| compound | space group | case | method | remark | result |
|---|---|---|---|---|---|
| pristine Cu(110) | - | ordered monolayer of the thiol C10H5F17S (R-SH → RS* + ½ H2, R = 1H,1H,2H,2H-perfluorodecyl), grafting density 3.19 molecules/nm², 2 per simulation cell | r2SCAN+rVV10 on rev-vdW-DF2 geometries | this kind of calculation missed its lab check; without the metal adatoms that real thiolates bind; such changes were mostly too negative; a thicker slab binds a little more weakly | change in work function on coating 0.73 eV |
| reaction cyclo[C(CH)CCCHCH]* → cyclo[CCCCHCH]* + CH* on Al-terminated D023-ZrAl3(110) | - | - | r2SCAN+rVV10//rev-vdW-DF2 | the same calculation in rev-vdW-DF2 missed its lab check | activation barrier from the adsorbed reactant 1.75 eV |
| cation-codoped polar orthorhombic ZrO₂ containing Mg (6.25% of cation sites) and W (6.25% of cation sites) | - | mechanically free, single SQS configuration Zr₂₈Mg₂W₂O₆₄, uniform polarization flip, spacer layers turn polar and polar layers turn into spacers | HSE06 on r2SCAN+rVV10 geometries | not checked against measurements; the band's highest image may be no saddle; may be too low, as this method's own top may lie elsewhere; another path to the same state is lower | switching barrier 6.1 meV per formula unit |
| interstitial O near the Al₂O₃/Si(001) interface | - | 0.6 Å into the Si from interface 2, the lower (001) face of Si against Al2O3, bonded to 2 Si at charge 0, bonded to 2 Al at charge -2 | DFT-HSE06 | one site in one model; one charge is only metastable; not converged with the cell's size; its depth differs with its charge; this method missed its lab check; includes rebonding | mass-weighted displacement ΔQ between the charge states (0/-2) 16.1 amu^½ Å |
| aqueous conversion of [Zn(C6H5N3)2(H2O)4]²⁺ (octahedral, singlet, ligand bound by 2 ring N, protonated at ring N ×2) to [Zn(C6H5N3)2(H2O)2]²⁺ (tetrahedral, singlet, ligand bound by 2 ring N, protonated at ring N ×2) | - | balanced by liquid water; ligand, in any protonation state: benzotriazole | r2SCAN-D4/SMD//B3LYP-D4 with no outer waters | not checked against measurements | standard Gibbs energy change at 25 °C 19.5 kJ/mol |
| V_O–2F complex near the interface of a-HfO₂ on a-SiO₂ | - | 5.5 Å into the a-HfO₂ from interface 1 | DFT-HSE06 | one site in one model; not checked against measurements | binding energy (positive if bound) relative to 2 free F atoms (charge 0 before and after) 12.13 eV; binding energy (positive if bound) relative to 2 free F atoms (Fermi level at the CBM of amorphous HfO2) 12.13 eV |
| hafnium zirconate (HfZrO₄) | Pc | titanium-lanthanum pair (Ti_{Hf}–La_{Hf}), ordered alloy, lowest-energy configuration for each charge state | DFT-r2SCAN | not checked against measurements | relaxation volume (charge -1, Fermi level at the valence band top) 11.7 Å³; relaxation volume (charge -1, Fermi level at the conduction band bottom) 9.6 Å³; slope of the formation energy with tensile biaxial strain in the (001) plane (charge -1, Fermi level at the valence band top) -203 meV/%; slope of the formation energy with tensile strain under uniaxial stress along [100] (charge -1, Fermi level at the valence band top) -57 meV/% |
| amorphous ternary oxide containing gallium and zinc in a mole ratio of 2 to 1 | - | Ga atom (bonded to 4 O; 1.97 Å from the defect) at an O vacancy with two H 3.4 and 5.8 Å away (charge +2; as one H on metal and a hydroxyl; the missing O was bonded to 2 Ga and 1 Zn; the metals nearest to the vacant site are Ga at 1.7 Å, Ga at 2.0 Å, Zn at 2.2 Å, Ga at 3.3 Å and Zn at 3.4 Å) | DFT-r2SCAN | such values missed their lab check; a learned potential made the glass; includes a lasting rearrangement of the glass | quadrupole coupling C_Q of ⁷¹Ga -17.2 MHz; field-gradient asymmetry η 0.53 |
| SiO2 on Si(001) | - | O atom (bonded to 2 Si at 1.62 Å with an angle of 131°; 3.7 Å from the defect's centre; 2.9 Å into the amorphous SiO2 from the interface) at a Si dangling bond (backed by three Si, a model of the Pb1 centre) with added F (charge 0; at the interface) in a stack | DFT-HSE06 | one small model of the interface | intrinsic-atomic-orbital (IAO) charge of O (ground state) -0.92 e |
| bare Ru(0001) surface | - | band of the bend of CH bonded to two C and Ru (the 6th highest in wavenumber of 7 such; 3 modes per cell) at the reacting site after the step RuCp2 → Ru(C5H5)* + C5H5*, 1.0 nm² per periodic cell | rev-vdW-DF2 | such values missed their lab check in r2SCAN+rVV10; the product may have lower forms | harmonic wavenumber (intensity-weighted mean) 854 cm-1 |
| an O vacancy with added F near the interface of orthorhombic Hf0.5Zr0.5O2(100) on amorphous SiO2 | - | 5.7 Å into the amorphous SiO2 from interface 1 | DFT-r2SCAN | one site in one model; includes a wider rearrangement of the stack; not checked against measurements | passivation reaction energy (negative if exothermic) exchanging atoms with F2 molecules (Fermi level at mid-gap of orthorhombic Hf0.5Zr0.5O2) -4.44 eV; passivation reaction energy (negative if exothermic) from HF, releasing 1/2 H2 (Fermi level at mid-gap of orthorhombic Hf0.5Zr0.5O2) -1.62 eV |
| three-step thermal Ir ALD (Ir(acac)3 → O₃ → H₂) on Ir(100) | - | doses: 10 Pa for 2 s then 100 Pa for 10 s then 100 Pa for 10 s, with 5 s purges, acac: acetylacetonate | a mean-field microkinetic model on rev-vdW-DF2 (worse than guessing on published processes) | this model missed its lab check; the model has no sink for the precursor's carbon, so any that stays limits growth; saturation is unsure, as dense layers rebuild the surface; etching; that may be false, as this functional puts deposition too far uphill; the outcome rests on a by-product's vapour pressure, which is very unsure; etching may be this functional's error | net Ir growth per cycle (400 °C) -6.1 atoms/nm² |
| shorted PbZr₀.₅Ti₀.₅O₃-based FeCAP (P4mm phase, (001) orientation) with Al(001) electrodes | - | 16 cation planes thick, ending in (Zr,Ti)O2 below and PbO above, ordered alloy, fcc Al strained to fit the film, abrupt single-domain model | PBEsol on r2SCAN+rVV10 geometries | not checked against measurements; an electrode reconstructed; carriers spilled into the film in r2SCAN+rVV10, so barriers and fields reflect a pinned band edge, not the interface | difference between the polarities in the two interfaces' mean electron barrier (polarized up minus down) -0.50 eV |
| the reaction Rh(acac)(cod)* → Rh(acac)* + cod* on Rh(211) precovered with 7.9 O per nm² | - | 1.78 nm² cell, acac: acetylacetonate, cod: 1,5-cyclooctadiene | harmonic transition-state theory on RPBE//rev-vdW-DF2 | the surface itself rearranges; any barrier to entering the layer is left out; DFT didn't follow the whole path; may be too fast, as any rise to the separated fragments isn't counted | log10 of the reaction probability per collision from the gas (300 °C, if the layer doesn't block it) -22.4 |
| HF₂⁻ attack on a Hf(OH)₃-OHf(OH)₃ cluster representing HfO₂ with Hf–O bond rupture in aqueous medium | - | microsolvated by 6 extra waters, 1 mol/L etchant, metal binds the entering ligand first | LC-ωPBE-D3(BJ)/SMD//B3LYP-D4 | this method missed its lab check; includes the metal's uptake of water; the metal may hold too few waters; forms with a further bridge, which can be much lower, were left out | Gibbs energy of the product complex relative to the separated reactants (25 °C) -177.4 kJ/mol |
| Ru₂Al₃ | I4/mmm | vacancy-assisted silver migration, substituting for Al, as a complex with a vacant Al site | PBEsol on r2SCAN geometries | the same calculation in r2SCAN missed its lab check; an upper bound | activation energy of diffusion at a fixed vacancy concentration 0.83 eV |
| zinc-blende indium monoantimonide | F4̄3m | interstitial potassium (Kᵢ) | DD-RSH-CAM | a lower state may be missing; this method missed its lab check | highest stable charge 1 e; lowest stable charge 0.00 e |
| reaction 2 MoCp2Cl2(g) + 10 N2H4(g) → Mo(s) + MoCl4(g) + 20 HCN(g) + 20 H2(g) | - | - | RPBE//rev-vdW-DF2 | this method missed its lab check, putting depositions too far uphill | electronic reaction energy 18.08 eV; reaction free energy with each gas at 1 bar (200 °C) -7.82 eV; reaction free energy with each gas at 1 bar (300 °C) -12.01 eV; reaction free energy with each gas at 1 bar (400 °C) -16.25 eV |
| nickel disilicide (NiSi₂) | Fm3̄m | Tiᵢ migration | DFT-r2SCAN | not checked against measurements; a lower path may be missing | migration barrier (in all three dimensions) 4.97 eV; solution energy at the highest saddle (against bulk Ti) 4.57 eV |
| Ge(111) with a full monolayer of H in on-top sites | - | band of the symmetric Hf-N stretch of N bonded to two C and Hf (mixed with the rock of CH3 bonded to N; symmetric N-C stretch of CH3 bonded to N; one mode per cell) at the reacting site after the step Ge-H* + Hf(NMe2)4 → Ge-Hf(NMe2)3* + HNMe2, 1.2 nm² per periodic cell | DFT-PBEsol | the product may have lower forms | mean length of the stretching bonds 2.006 Å |
| InAlP2 | P-4m2 | Cr on In's site | DFT-HSE06 | less sure for a partly filled d or f shell; a charge may not be stable; this method missed its lab check | transition level above valence band (-1/-2) 2.16 eV; transition level below conduction band (-1/-2) 0.11 eV |
| otherwise H-passivated (110) surface of Si | - | band of the Si-H stretch of SiH bonded to three Si (one mode per cell) beside the reacting site before the step H2O(g) → OH* + H* (at two bonded surface atoms (bare Si and bare Si)), 1.3 nm² per periodic cell | DFT-PBEsol | - | harmonic wavenumber 2079 cm-1 |
| sinoite (disilicon dinitride oxide) | - | phosphorus-aluminum pair (P_{Si}–Al_{Si}), charge -1, spin 1/2, about C1 symmetry, nucleus: Al with 1 O at 1.78 Å and 3 N at 1.82 to 1.84 Å, part of the defect, 2.9 Å from the atom with the most spin | DFT-HSE06 | this charge is never the stable one | quadrupole coupling eQVzz/h of ²⁷Al 6.07 MHz; field-gradient asymmetry η 0.19; net spin on the atom (in its Voronoi cell) 0.002 electrons; net s spin on the atom (in its PAW sphere) -0.001 electrons; net p spin on the atom (in its PAW sphere) -0.002 electrons |
| NH₂/NH-terminated β-Si₃N₄(101̄0) (4.5 NH₂/nm², 4.5 NH/nm²) | - | etch step (*N)3Si(NH2) + HF(g) + HF(g) → (*N)3SiF + HF(g) + NH3(g) (HF replacing NH2, with a second HF as the proton's relay), A_cell = 1.32 nm² | r2SCAN+rVV10 | - | zero-point correction to the reaction energy (from the separated reactants to the separated products) 0.02 eV |